Computed values

With GGA-PBEsol, we obtain for Ag substituting for Zn in MgZnO2 (space group P3m1) (under +3% of biaxial strain in the (0001) plane, 1 in 9) a substitutional energy of 3.73 eV.

Calculations on a substitutional Ti impurity at the Nb site in scheelite lanthanum orthoniobate (substitution level 1/4) with SevenNet-l3i5 (machine-learned potential) yield a substitutional energy of 0.77 eV.

Calculations on N substituting for C (site 4 of 5) in GeC (space group P3m1) (1 in 20) with SevenNet-l3i5 (machine-learned potential) yield a substitutional energy of -0.94 eV.

Calculations on Se substituting for S in SrSO3 (space group P21/m) (1 in 6) with r²SCAN (remark: doubtful: it includes the strain energy of another functional's geometry) yield a substitutional energy of 1.61 eV.

With r2SCAN+D4, we obtain for Cd substituting for Au in RbAu (space group Pm-3m) (1 in 16) (remark: doubtful) a substitutional energy of 0.58 eV.

With GGA-PBE, we obtain for a substitutional Sb impurity at the Te site in a sheet of hafnium(IV) telluride (substitution level 1/24) (remark: doubtful) a substitutional energy of 1.40 eV.

With GGA-PBE, we obtain for a substitutional Mo impurity at the Nb site (site 2 of 2) in LaYNb2O8 (space group C2) (substitution level 1/4) (remark: doubtful: it includes the strain energy of another functional's geometry) a substitutional energy of 3.20 eV.

With r²SCAN, we obtain for a substitutional Br impurity at the S site (3-fold site) in Mo4AlS8 (space group I-4m2) (substitution level 1/16) (remark: doubtful: the cell's symmetry or starting geometry may have kept it from a lower structure) a substitutional energy of 0.60 eV.

With GGA-PBE, we obtain for a substitutional In dopant in rhombohedral elemental antimony (substitution level 1/32) (remark: doubtful) a substitutional energy of 0.24 eV.

With GGA-PBE, we obtain for B substituting for Si (site 3 of 4) in SnSi4C5 (space group P3m1) (1 in 12) (remark: doubtful: it includes the strain energy of another functional's geometry) a substitutional energy of 2.47 eV.

Calculations on Ag substituting for Hg in Cs2HgS2 (space group P21/c) (1 in 6) with PET-OMat-S (machine-learned potential) yield a substitutional energy of 0.93 eV.

Calculations on a substitutional Ba impurity at the K site (10-fold site) in K4HgP2 (space group R-3m) (substitution level 1/16) with PBE+D3(BJ) (remark: doubtful: it includes the strain energy of another functional's geometry) yield a substitutional energy of -0.38 eV.

With PET-MAD-S 1.6 (machine-learned potential), we obtain for Bi substituting for Cd (site 2 of 2) in CdTe (space group C2) (under -1.5% of biaxial strain in the (10-10) plane, 1 in 12) a substitutional energy of 1.27 eV.

With GGA-PBEsol, we obtain for a substitutional Bi impurity at the Sn site in chalcopyrite-type zinc tin diphosphide (substitution level 1/8) a substitutional energy of 1.37 eV.

Calculations on a substitutional As impurity at the Se site in lanthanum oxyselenide (space group P-3m1) (substitution level 1/6) with GGA-PBE yield a substitutional energy of 2.79 eV.

With GGA-PBEsol, we obtain for Pb substituting for Al in Ga3AlN4 (space group P-43m) (1 in 4) a substitutional energy of 5.94 eV.

Calculations on a substitutional Al impurity at the Hf site (site 1 of 2) in Hf3SnO8 (space group Immm) (substitution level 1/6) with GGA-PBEsol yield a substitutional energy of 4.75 eV.

With PET-MAD-S 1.6 (machine-learned potential), we obtain for Sb substituting for As (site 2 of 3) in InGaPAs (space group Pm) (1 in 6) a substitutional energy of 0.55 eV.

Calculations on a substitutional S impurity at the N site (next to 4 Nb and 2 Ta) in TaNbN2 (space group Imm2) (substitution level 1/16) with GGA-PBE yield a substitutional energy of 2.34 eV.

With optB86b-vdW, we obtain for a substitutional In impurity at the Si site (site 3 of 3) in SnSiGe2 (space group P3m1) (substitution level 1/9) (remark: doubtful: it includes the strain energy of another functional's geometry) a substitutional energy of 0.06 eV.

With r²SCAN, we obtain for Te substituting for As (next to 4 Ga) in InGa2As3 (space group Cm) (under +0.8% of biaxial strain in the (10-10) plane ({211} on the underlying cubic axes), 1 in 12) (remark: doubtful: it includes the strain energy of another functional's geometry) a substitutional energy of 0.70 eV.

Calculations on Se substituting for Br in Cs2ClBr (space group R-3m) (1 in 7) with GGA-PBE yield a substitutional energy of 2.95 eV.

With MACE-MPA-0 (machine-learned potential), we obtain for a substitutional Be impurity at the B site (3-fold site) in B3N2As (space group Cm) (substitution level 1/18) (remark: doubtful: it relaxed to a cell whose proportions differ from the given one's by over 8%) a substitutional energy of -0.02 eV.

Calculations on a substitutional Al impurity at the Li site in LiBa3N (space group P6_3/mmc) (substitution level 1/6) with GGA-PBEsol yield a substitutional energy of 0.02 eV.